Simulation summary

| Crystal | Space group | System | Theory | Result |
|---|---|---|---|---|
| Bi$_7$Ta$_3$O$_{18}$ | P1 | N substituting for O (N$_{O}$), site 1a at 0.12 0.51 0.43 | r2SCAN with HSE06 band edges | charge-state transition level (+1/-1) referenced to the VBM 1.03 eV; charge-state transition level (+1/-1) under the CBM 2.63 eV |
| Ca$_2$LaSbO$_6$ | P2$_1$/c | (001) face, top layer O, then Ca, from the bulk band edges | hybrid DFT (HSE06) | ionization energy 5.68 eV |
| CoBO3 | R-3c | Al on B's site, in equilibrium with the phases into which the crystal would decompose | r2SCAN with HSE06 band edges | formation energy for E$_F$ in the middle of the band gap 1.82 eV |
| Bi4Ta2O11 | P-1 | - | DFT (r2SCAN) | cell volume per atom 14.6 Å^3/atom |